Within SOGGA, a (001)-oriented surface of Ni1 Ru4 (No. 71) (13.1 Å film) is found to have a WF of 4.5 eV.

A (11-20)-oriented surface of Au1 Ga1 Sc1 (No. 194) (4.4 Å film) was studied in PBEsol, where its WF equals 4.3 eV.

A 2D sheet of Ag1 F12 Nb2 (No. 2) (2 layers) was studied in rVV10, where its WF equals 8.7 eV.

A (10-10)-oriented surface of Ge1 Ni3 Ta2 (No. 194) (4.2 Å film) was studied in HSE12, where its WF equals 4.1 eV.

Within r2SCAN, a (100)-oriented surface of Mo1 V8 (No. 139) (8.9 Å film) is found to have a WF of 3.7 eV.

Sb substituting for Te (5-fold site) in a sheet of SnGeTe2 (1 in 18) was studied in r2SCAN (remark: doubtful), where its WF equals 4.4 eV.

Within optB88-vdW, a (001)-oriented surface of Ir1 Ru5 Ti6 (No. 71) (12.9 Å film) is found to have a WF of 4.2 eV.

Within HISS, a (001)-oriented surface of Ag1 Al1 (No. 227) (8.0 Å film) is found to have a WF of 4.3 eV.

The (100) surface of CaNiPN (P4/nmm) (7.2 Å film) was studied in LDA, where its WF equals 3.4 eV.

A (11-20)-oriented surface of As2 Hf4 P1 Sb1 (No. 187) (5.6 Å film) was studied in HSE06, where its WF equals 4.1 eV.

A (110)-oriented surface of Pt1 Rh1 (No. 141) (5.4 Å film) was studied in HSE06, where its WF equals 5.2 eV.

The (100) surface of CaLa5Au6 (Immm) (7.9 Å film) was studied in MS1, where its WF equals 2.8 eV.

Within r2SCAN, a (110)-oriented surface of Pd1 Pt4 Zn5 (No. 123) (8.0 Å film) is found to have a WF of 4.6 eV.

The (11-20) surface of YGa3Al2 (P-3m1) (9.0 Å film) was studied in PBEsol, where its WF equals 4.0 eV.

A 2D sheet of Cr2 Pd1 Te6 was studied in PBEsol, where its WF equals 4.9 eV.

A (11-20)-oriented surface of Co1 Ge1 Nb1 (No. 186) (8.0 Å film) was studied in r2SCAN, where its WF equals 4.5 eV.

Within PBEsol+SOC, a (001)-oriented surface of Cu4 Mn1 Te4 (No. 121) (5.9 Å film) is found to have a WF of 4.5 eV.

A (100)-oriented surface of Hf1 Mg1 Zn1 (No. 129) (8.0 Å film) was studied in HSEsol+SOC, where its WF equals 3.5 eV.

Within r2SCAN, a (110)-oriented surface of Ag4 Cu1 (No. 129) (8.1 Å film) is found to have a WF of 4.2 eV.

A (11-20) film of Pt2Ag (about 12 Å thick ({110} on the underlying cubic axes), with Cu for the outermost Ag) was studied in optPBE-vdW, where its WF equals 5.3 eV.

Within HSE06, a (110)-oriented surface of Co1 Ir4 (No. 87) (12.6 Å film) (remark: doubtful) is found to have a WF of 5.1 eV.

Within HISS, a (010)-oriented surface of ordered Hf<sub>0.5</sub>Ti<sub>0.5</sub>Ni (No. 11) (5.9 Å film) is found to have a WF of 4.0 eV.

Within HSE06, a (10-10)-oriented surface of Mg1 Rh3 Y2 (No. 164) (12.1 Å film) is found to have a WF of 3.5 eV.

A (110)-oriented surface of Ru1 V8 (No. 139) (12.6 Å film) was studied in MS-PBEl, where its WF equals 4.7 eV.